Simulation summary

According to r2SCAN, tetragonal (P42/nmc) HfO2 with uncompensated vacancies on 1.56% of the O sites (clamped to the polar phase's (111) plane at +2% biaxial strain, in its own lowest orientation, Hf32O63 cell) (remark: the same calculation in r2SCAN+rVV10 missed its lab check; the tetragonal cell is distorted, and is tetragonal only on average) has a mean static permittivity (at fixed strain) of 34.6, a static permittivity normal to the film (at fixed strain, with its fourfold axis at about 55° to the film's normal) of 26.8, a lowest principal static permittivity (at fixed strain) of 17.4, a middle principal static permittivity (at fixed strain) of 30.2 and a highest principal static permittivity (at fixed strain) of 56.0. According to HSE06, C at the La position in hexagonal lanthanum(III) oxide [No. 164] (q = +3, S = 1, approximate C1 symmetry) (remark: a lower, rearranged state exists; not fully relaxed) has a net spin on all the C atoms of 0.00 electrons, a net spin on all the La atoms of 0.00 electrons and a net spin on all the O atoms of 2.01 electrons. According to r2SCAN, Au at the Ga position in indium gallium zinc oxide [No. 10] (row-ordered Ga/Zn, charge state 0) has a Bader charge of O (mean over 4 atoms 2.0 Å from the defect's centre) of -1.12 e, a Bader charge of O (one atom 2.5 Å from the defect's centre) of -1.25 e, a Bader charge of Zn (mean over 4 atoms 3.1 Å from the defect's centre) of 1.33 e, a Bader charge of Ga (one atom 3.2 Å from the defect's centre) of 1.93 e, a Bader charge of Ga (mean over 2 atoms 3.5 Å from the defect's centre) of 1.92 e and a Bader charge of O (one atom 3.5 Å from the defect's centre) of -1.30 e. According to HSE06, Li4Ba3Bi4 [Immm] (r2SCAN structure, axes a < b < c) (remark: without dispersion, so weakly bound layers or chains may lie too far apart; its Fermi surface is small, so slight doping could change this greatly) has a ballistic conductance per area (across the (001) plane) of 0.00881 ×10¹⁵ S/m², a ballistic conductance per area (across the (100) plane) of 0.0338 ×10¹⁵ S/m², a ballistic conductance per area (across the (010) plane) of 0.0649 ×10¹⁵ S/m², a ballistic conductance per area (across the (110) plane) of 0.0469 ×10¹⁵ S/m², a ballistic conductance per area (across the (101) plane) of 0.0325 ×10¹⁵ S/m² and a ballistic conductance per area (across the (011) plane) of 0.0590 ×10¹⁵ S/m². At the r2SCAN ΔSCF on r2SCAN+rVV10 geometries level, a C atom (in CO2; bonded to 2 O, and to C of the surface) of reacted CO2 (turned into C2H3O2 (with CH3 from the slab, on Si)) on α-cristobalite SiO2(101) with 4.9 Si-CH3 per nm² (coverage 0.61 per nm²) (remark: its lab check passed, but had no case like this; other products may be lower; less sure, as electrons probably drifted into a level that the hole pulls down) shows a core-level C 1s binding energy (from the vacuum level of the adsorbate-free surface, calibrated to one measured line) of 294.09 eV. According to HSE06 on r2SCAN geometries, a Ga atom (neighbours O at 1.83, 1.84, 1.87 and 1.90 Å; nearest metal Ga at 2.87 Å; 2.75 Å from the defect) at interstitial H (charge +1; as a hydroxyl; nearest metals Ga at 2.5 Å, In at 2.7 Å, Ga at 2.8 Å, In at 3.1 Å and Ga at 3.2 Å) in amorphous In-Ga-Zn-O (In:Ga:Zn = 1:4:1) (remark: such values missed their lab check; a learned potential made the glass) has a quadrupole coupling C_Q of ⁷¹Ga of 17.8 MHz and a field-gradient asymmetry η of 0.20. According to LDA, a coherent, periodic (110) multilayer of perovskite-phase SrTiO3 and SrZrO3 (1 and 1 cation planes in turn, stress-free, space group P21, pseudocubic axes a ≤ b, single domain at 0 K and fixed strain) (remark: the same calculation in r2SCAN+rVV10 missed its lab check; the cell is polar, so this may be a frozen ferroelectric's response; omits the quantum motion that keeps real SrTiO3 non-polar) has a mean static permittivity of 41.5, a static permittivity normal to the layers of 55.2, a static permittivity along a of 51.5, a static permittivity along b of 46.7 and a static permittivity along c of 26.2. According to r2SCAN+rVV10, the reaction O-H* + MoO2Br2 → O-MoO2Br* + HBr on β-Si3N4(0001) with 6.0 OH and 6.0 NH per nm² (1.50 nm² cell) (remark: this method missed its lab check on barriers; the slab has a lower form) has an activation barrier (from the adsorbed state) of 1.02 eV and a transition-state energy (relative to the separated reactants) of 0.20 eV. At the r2SCAN level, cleavage fracture on (111) planes in carborundum [No. 216] (fracture surfaces ending in Si and C layers respectively, originally 1.89 Å apart) shows a traction (at a rigid opening of 1.05 Å) of 45.0 GPa, a traction (at a rigid opening of 1.4 Å) of 24.1 GPa, a traction (at a rigid opening of 1.9 Å) of 8.65 GPa, a traction (at a rigid opening of 2.6 Å) of 2.53 GPa and a traction (at a rigid opening of 3.6 Å) of 0.50 GPa. At the HSE06 (partly with r2SCAN force constants) + T-matrix and Boltzmann transport level, K on Ga's site in zinc-blende GaAs [F-43m] (charge -2, K relaxed off the site, no free-carrier scattering, 1e20 defects/cm³) (remark: the same calculation in r2SCAN missed its lab check on dopants that give free carriers; the defect's scattering is probably a little low; from a small supercell, whose images affect the defect strongly; rough, as an atom is too loosely held to be harmonic) shows a reduction of the lattice thermal conductivity at 300 K of 63 % and an added thermal resistivity at 300 K of 37 m K/kW. According to r2SCAN, H at an interstitial site adjacent to N at an interstitial site in monoclinic hafnium dioxide (charge 0, C1 symmetry, local vibrational mode: the highest of 4, mainly a stretch of N-H) has a share of the mode's kinetic energy (on the defect's H) of 0.94 and a share of the mode's kinetic energy (on the defect's N) of 0.07. According to r2SCAN, Cu at an Al site of the [1-10] Σ9 (221) symmetric tilt grain boundary in NiAl with the CsCl structure (one Al atom replaced by solute per 0.74 nm² of GB, 0.2 Å from the boundary plane) (remark: not checked against measurements) has a segregation energy from a substitutional site in bulk NiAl (negative if bound) of -0.09 eV. According to LAK + Landauer transport, the MnP-type NiSi(010) / 4 atomic planes of hcp Ru(0001) / MnP-type NiSi(010) junction (stacking sequence from the bottom, 3:13:3 surface-cell match, coherency strain at most 2.8%, relative azimuthal rotation of close-packed rows between neighbours 3° then 3°) (remark: the same calculation in r2SCAN missed its lab check on sharp joins of pure metals; an idealized interface; a lower structure may exist) has a specific resistance of 3.01 fΩ m², a mean electron reflection probability of 62.1 % and a Landauer conductance per area of 0.2061 ×10¹⁵ S/m². At the r2SCAN on r2SCAN+rVV10 geometries level, a self-supporting (001)-cut sheet of tetragonal anatase (I41/amd) TiO2 made up of 6 layers of cations (2×2 cell of area 57 Å², 3 O on each side replaced one-for-one with NH) (remark: not checked against measurements; these methods wrongly put other TiO2 phases below rutile) shows an energy relative to the bulk rutile (P42/mnm) phase and free NH3 and H2O at 0 K of 516.7 meV per cation and an energy of the crystal that it was cut from relative to the bulk rutile (P42/mnm) phase of -42.5 meV per cation. According to LAK, Zr3As2 [No. 62] (crystal structure from r²SCAN, cell edges b, c, a in order of increasing length) has a mean Fermi velocity of 2.90 ×10⁵ m/s. At the B3LYP-D4/C-PCM level, the first transition state in the aqueous cleavage of the Si-O bond of Si(OH)2F-OSiH3 (a cluster model of SiO2) by F⁻ with NH4⁺ (3 further explicit waters, etchant at 1 mol/L, its parts already together, associative path; at this point: Si-F forms) shows a Si-O distance (bond to the leaving group) of 1.629 Å, a magnitude of the imaginary frequency of 171 cm-1, a Si-F distance (forming bond) of 2.302 Å and an angle between the forming bond and the bond to the leaving group of 82 degrees.